1. trigonal NaGe2 in P-3m1, No. 164: DFT-PBEsol lowest optical phonon at the zone centre (negative if imaginary) 122.8 cm⁻¹